- Na$_2$CuPS$_4$ in I-42m: mBJ hole conductivity effective mass (directional harmonic mean) 3.673 m_e